When neutral O_i in Pb2SeTe [R-3m] (cell size N_atoms = 28) is calculated with DFT (PBEsol), the displacement d_max of the most displaced host atom is 0.665 angstrom.
When neutral Ga_i in AlGaIn2P4 [P3m1] (cell size N_atoms = 32) is calculated with DFT (PBEsol), the displacement d_max of the most displaced host atom is 2.778 angstrom.
We ran DFT (PBEsol) on a neutral Hf interstitial in Hf [Fm-3m] (27-atom cell) and found that its displacement d_max of the most displaced host atom is 1.233 angstrom.
We ran DFT (PBEsol) on neutral Si_i in carborundum (SiC) [P3m1] (cell size N_atoms = 40) and found that its displacement d_max of the most displaced host atom is 0.190 angstrom.
We ran DFT (PBEsol) on neutral As_i in CuPt-ordered In2PAs (cell size N_atoms = 28) and found that its displacement d_max of the most displaced host atom is 1.060 angstrom.
We ran DFT (PBEsol) on a neutral O interstitial in TaSi4C5 [P3m1] (40-atom cell) and found that its displacement d_max of the most displaced host atom is 0.234 angstrom.
When neutral O_i in β-cobalt monoaluminide (cell size N_atoms = 32) is calculated with DFT (PBEsol), the displacement d_max of the most displaced host atom is 0.399 angstrom.
We ran DFT (PBE) on neutral Ni_i in NiHfSi [I-4m2] ((001) biaxial strain ε = -0.75% (indexed on the ordered crystal's axes), 24 atoms per cell) and found that its displacement d_max of the most displaced host atom is 0.091 angstrom.